Calculations on CaCuAs2O7 [P2_1/c, monoclinic] with r2SCAN yield a theoretical least direct gap of 1.64 eV.

With r2SCAN, we obtain for spinel ZnV2O4 a theoretical least direct gap of 0.34 eV.

With r2SCAN, we obtain for CaMo2O4 [I-4m2, tetragonal] a theoretical least direct gap of 0.80 eV.

Calculations on AgSbSe [Pnma, orthorhombic] with HSE06 yield a theoretical least direct gap of 0.63 eV.

Calculations on manganous nitrate (Mn(NO3)2) [Pa-3, cubic] with HSE06 yield a theoretical least direct gap of 4.32 eV.

Calculations on TaSb3O8 [Pc, monoclinic] with HSE06 yield a theoretical least direct gap of 3.84 eV and a theoretical band gap with spin-orbit coupling of 3.48 eV.

Calculations on LiZr2N3 [Immm, orthorhombic] with HSE06 yield a theoretical least direct gap of 1.71 eV and a theoretical band gap with spin-orbit coupling of 1.58 eV.

With r2SCAN+U, we obtain for Cu11Mn13O32 [R32] a theoretical least direct gap of 0.50 eV.

Calculations on SrCeN2 [R-3m, rhombohedral] with HSE06 yield a theoretical least direct gap of 2.10 eV.

With HSE06, we obtain for CdSnSbP [Cc] a theoretical least direct gap of 0.58 eV and a theoretical band gap with spin-orbit coupling of 0.50 eV.

With HSE06+D3, we obtain for AlGeTe3 [P-31m, trigonal] a theoretical least direct gap of 1.55 eV, a theoretical band gap with spin-orbit coupling of 1.13 eV, a density of 5.78 g/cm³ and an energy above competing phases of -18 meV/atom.

With HSE06, we obtain for cesium stannate (Cs2SnO3) [Cmcm, orthorhombic] a theoretical least direct gap of 4.22 eV, a theoretical band gap with spin-orbit coupling of 4.21 eV, a density of 5.57 g/cm³ and an energy above competing phases of -36 meV/atom.

Calculations on Sr2Zn3As2O2 [I4/mmm] with HSE06 yield a theoretical least direct gap of 1.55 eV and a theoretical band gap with spin-orbit coupling of 1.38 eV.

With r2SCAN, we obtain for CaZn2P2 [P-3m1, trigonal] a theoretical least direct gap of 1.42 eV.

Calculations on cadmium(II) chromate (CdCrO4) [I4_1/a, tetragonal] with HSE06 yield a theoretical least direct gap of 2.88 eV and a theoretical band gap with spin-orbit coupling of 2.66 eV.

With r2SCANh, we obtain for Nb3Sb2Te5 [I-43m, cubic] a theoretical least direct gap of 1.63 eV, a theoretical band gap with spin-orbit coupling of 1.34 eV, a density of 8.05 g/cm³ and an energy above competing phases of -8 meV/atom.

With HSE06, we obtain for Zn3TeSe2 [Cc] a theoretical least direct gap of 2.27 eV and a theoretical band gap with spin-orbit coupling of 2.09 eV.

With HSE06, we obtain for ZnHfN2 [Pna2_1, orthorhombic] a theoretical least direct gap of 4.31 eV and a theoretical band gap with spin-orbit coupling of 3.69 eV.

Calculations on La2SnO2S3 [Pnma] with HSE06 yield a theoretical least direct gap of 2.81 eV and a theoretical band gap with spin-orbit coupling of 2.76 eV.

As measured, CdAs2 (I4122) has a band gap of 1.0 eV (298 K). With HSE06, we obtain for cadmium diarsenide (CdAs2) [P4_32_12, tetragonal] a theoretical least direct gap of 1.51 eV and a theoretical band gap with spin-orbit coupling of 1.46 eV.

With r2SCAN, we obtain for farringtonite-type MgCo2(PO4)2 a theoretical least direct gap of 2.07 eV.

With HSE06, we obtain for Cu2ZnGeTe3S [Cm, monoclinic] a theoretical least direct gap of 0.72 eV, a density of 5.62 g/cm³ and an energy above competing phases of 43 meV/atom.

Calculations on Zn2PN3 [Cmc21] with HSE06 yield a theoretical least direct gap of 4.97 eV.

Calculations on α-KErW with HSE06 (remark: 4f levels left out) yield a theoretical least direct gap of 5.15 eV.

With HSE06, we obtain for silver pyrotungstate (Ag2W2O7) [P-1, triclinic] a theoretical least direct gap of 2.94 eV and a theoretical band gap with spin-orbit coupling of 2.82 eV.

With HSE06, we obtain for GaAlN2 [P3m1] a theoretical least direct gap of 4.24 eV, a theoretical band gap with spin-orbit coupling of 4.23 eV, a density of 4.76 g/cm³ and an energy above competing phases of 8 meV/atom.

With HSE06, we obtain for K4SiSe4 [P4_2/nmc, tetragonal] a theoretical least direct gap of 3.25 eV and a theoretical band gap with spin-orbit coupling of 3.20 eV.

Calculations on InSbS4 [P2/m, monoclinic] with HSE06 yield a theoretical least direct gap of 1.48 eV.

With r2SCAN, we obtain for TmAgMo2O8 [P2/c] (remark: 4f levels left out) a theoretical least direct gap of 1.88 eV.

With HSE06, we obtain for Mg2HgZn2Se5 [Cm, monoclinic] a theoretical least direct gap of 2.05 eV.

Calculations on Li2SrI4 [Cmmm, orthorhombic] with HSE06 yield a theoretical least direct gap of 4.67 eV and a theoretical band gap with spin-orbit coupling of 4.33 eV.

Calculations on strontium selenate (SrSeO4) [P2_1/c, monoclinic] with HSE06 yield a theoretical least direct gap of 5.99 eV and a theoretical band gap with spin-orbit coupling of 5.97 eV.